r2SCAN+rVV10 gives one Xe atom in fluorine-doped silicate glass (SiOF) with 7 at% F (Si$_{36}$F$_{8}$O$_{68}$ supercell) (most stable site in a single supercell, center 2.98 Å from the nearest unperturbed host atom, shortest guest–host distance d(Xe–F) = 3.19 Å) (remark: not checked against measurements; the glass is a bond-switching model) an energy of solution from the gas phase (negative if energetically favourable) of -0.24 eV and a ZPE correction to the solution energy of 0.01 eV.

DFT (r2SCAN) gives Na replacing Al in nickel monoaluminide (Pm$\bar{3}$m) (remark: not checked against measurements) an E$_{sol}$(Na), μ_Na = E$_{bulk}$(Na), μ_Al = E$_{bulk}$(Al) of 3.07 eV.

r2SCAN+rVV10 on rescaled r2SCAN geometries predicts that the F–vacancy complex in titanium (P6$_{3}$/mmc) (F neighboring 5 Ti, incl. vacancy formation, μ_F from HF with H$_{2}$ as product) (remark: not checked against measurements) has a heat of solution without zero-point correction of 0.53 eV and a ZPE-corrected solution energy (ZPE from r2SCAN) of 0.48 eV.

r2SCAN+rVV10 on rescaled r2SCAN geometries gives N trapped at a vacancy of Pd in Pd2Si (P-62m) (the lowest of the inequivalent Pd sites, N next to 2 Si, including the vacancy's formation, N taken from NH3 with release of H2, removed Pd referred to the pure element) (remark: not checked against measurements) a heat of solution without zero-point correction of 3.97 eV and a ZPE-corrected solution energy (ZPE from r2SCAN) of 3.53 eV.

r2SCAN+rVV10 predicts that one Ar atom in amorphous porous organosilicate (SiCOH) with a 2:3 molar ratio of methyl groups to silicon (Si$_{27}$C$_{18}$O$_{45}$H$_{54}$ structural model) (most stable site in a single supercell, center 2.83 Å from the nearest unperturbed host atom, shortest guest–host distance d(Ar–H) = 2.98 Å) (remark: not checked against measurements; the glass is a bond-switching model) has an energy of solution from the gas phase (negative if energetically favourable) of -0.19 eV and a ZPE correction to the solution energy of 0.01 eV.

PBEsol on r2SCAN geometries predicts that an extra Cu atom in amorphous La2Hf2O7 (charge +1, Fermi level at mid-gap, mean over cells' lowest sites) (remark: not checked against measurements; a learned potential made the glass) has an E$_{sol}$ (ref. bulk Cu) of 0.88 eV and a solution energy referenced to the isolated Cu atom of -3.19 eV.

r2SCAN+rVV10 predicts that one Cl2 molecule in vitreous Si$_{4}$O$_{5}$N$_{2}$ (most stable site in a single supercell, center 2.55 Å from the nearest unperturbed host atom, shortest guest–host distance d(Cl–O) = 2.80 Å) (remark: not checked against measurements; a learned potential made the glass; for the intact gas, which may also react with the glass) has an energy of solution from the gas phase (negative if energetically favourable) of 0.02 eV and a ZPE correction to the solution energy of 0.04 eV.

DFT (r2SCAN) gives Ti replacing Zr in zirconium nitride (Fm$\bar{3}$m) (chemical potentials bounded by the elemental phases or spontaneous vacancy formation, competing compounds not considered) (remark: not checked against measurements) a Ti impurity formation energy in the Zr-rich limit, referenced to bulk Ti of 0.00 eV and a Ti impurity formation energy in the N-rich limit, referenced to bulk Ti of -2.22 eV.

DD-PBE0 on r2SCAN geometries gives an additional ruthenium atom in the amorphous La$_{2}$O$_{3}$ matrix (charge q = +2, E$_{F}$ − E$_{VBM}$ = E$_{g}$/2, mean of the per-cell minimum-energy sites) (remark: not checked against measurements; a learned potential made the glass; the glass settled further in some cells) a solution energy referenced to the isolated Ru atom of -4.90 eV.

DFT (r2SCAN) gives the O interstitial in pentatitanium trisilicide (P6$_{3}$/mcm) (lowest-energy site, O coordinated by 6 Ti, O from H$_{2}$O with H$_{2}$ released) (remark: not checked against measurements) a heat of solution without zero-point correction of -3.22 eV and a solution energy E$_{sol}$ including zero-point energy of -3.46 eV.

PBEsol on rescaled r2SCAN geometries predicts that the O interstitial in titanium trialuminide (I4/mmm) (minimum-energy configuration, O uptake from O$_{2}$ gas) (remark: not checked against measurements) has a heat of solution without zero-point correction of -2.32 eV and a ZPE-corrected solution energy (ZPE from r2SCAN) of -2.30 eV.

DD-PBE0 on r2SCAN geometries gives an added sodium atom in amorphous SiO$_{2}$ of low density (q = 0, average of the lowest-energy sites of the cells) (remark: not checked against measurements; the glass is a bond-switching model; charge or spin leaves the guest in some cells) a solution energy referenced to the isolated Na atom of 0.13 eV.

PBE0-D3(BJ) on r2SCAN+rVV10 geometries predicts that one N2 molecule in vitreous Al$_{2}$SiO$_{5}$ (most stable site in a single supercell, center 2.48 Å from the nearest unperturbed host atom, shortest guest–host distance d(N–O) = 2.48 Å) (remark: not checked against measurements; a learned potential made the glass) has an energy of solution from the gas phase (negative if energetically favourable) of 0.84 eV.

r2SCAN+rVV10 gives one H2 molecule in amorphous TiO2 (at one cell's lowest site, centred 2.57 Å from the nearest atom of the undisturbed glass, closest contact H to O 2.33 Å) (remark: not checked against measurements; a learned potential made the glass) an energy of solution from the gas phase (negative if energetically favourable) of -0.01 eV and a ZPE correction to the solution energy of 0.10 eV.

r2SCAN on r2SCAN+rVV10 geometries gives one CO2 molecule in a-C:H (36 at.% H, C$_{96}$H$_{54}$) (most stable site in a single supercell, center 2.69 Å from the nearest unperturbed host atom, shortest guest–host distance d(O–H) = 2.46 Å) (remark: not checked against measurements; the glass is a bond-switching model; for the intact gas, which may also react with the glass) an energy of solution from the gas phase (negative if energetically favourable) of -0.13 eV.

rev-vdW-DF2 on r2SCAN+rVV10 geometries predicts that one CO2 molecule in amorphous SiO2 of low density (at one cell's lowest site, centred 2.85 Å from the nearest atom of the undisturbed glass, closest contact C to O 2.86 Å) (remark: not checked against measurements; the glass is a bond-switching model) has an energy of solution from the gas phase (negative if energetically favourable) of -0.38 eV.